DFT results

According to DFT-r2SCAN, Zn₂CuCdSe₄ (I4̄2m) has a DOS within ~0.2 eV of E_F of 0.601 states/eV per atom.
According to rSCAN, Sn₂Au₃Ni₃ (Pm) (-0.8% biaxial strain parallel to (001)) has a DOS within ~0.2 eV of E_F of 0.489 states/eV per atom.
At the BEEF-vdW level, Nb5Pb (Cmmm) shows a DOS within ~0.2 eV of E_F of 0.874 states/eV per atom.
According to DFT-r2SCAN, VAgS₂ (P6₃/mmc) has a DOS within ~0.2 eV of E_F of 0.527 states/eV per atom.
According to DFT-r2SCAN, Cr3Si-type PtNb₃ (-3% biaxial strain parallel to (110)) has a DOS within ~0.2 eV of E_F of 1.157 states/eV per atom, a strain energy E_s of 34.29 meV/atom and a ⟨σ_∥⟩ (tension positive) of -11.17 GPa.
At the DFT-r2SCAN level, Ca2Cu3AlSn4 (P-4m2) (on the lattice of Ca2Cu3AlGe4) shows a DOS within ~0.2 eV of E_F of 0.177 states/eV per atom.
At the DFT-PBEsol level, PtIrW₂ (Pmmm) shows a DOS within ~0.2 eV of E_F of 0.553 states/eV per atom, an average Fermi velocity of 4.932 10⁵ m/s, a G_Hill of 191.6 GPa, a Young's modulus (Voigt–Reuss–Hill average) of 484.9 GPa, a Hill-averaged Poisson ratio of 0.266 and a longitudinal acoustic velocity (polycrystalline average) of 5.345 km/s.
According to DFT (LDA), Ti₃C₂N (Immm) (under 9 GPa) has a DOS within ~0.2 eV of E_F of 0.262 states/eV per atom.
According to DFT-r2SCAN, C54 TiSi2 (Fddd) (+2.25% shear strain between [100] and [001]) has a DOS within ~0.2 eV of E_F of 0.345 states/eV per atom, a strain energy E_s of 2.749 meV/atom and a shearing stress (τ) of 2.716 GPa.
According to SG4, Ti2InN (R3m) has a DOS within ~0.2 eV of E_F of 0.575 states/eV per atom and an average Fermi velocity of 2.626 10⁵ m/s.
At the SCAN+rVV10 level, BaCa2Cu2Ga2 (R-3m) shows a DOS within ~0.2 eV of E_F of 0.710 states/eV per atom.
At the WC level, P₄Te₃ (R3̄m) shows a DOS within ~0.2 eV of E_F of 0.187 states/eV per atom.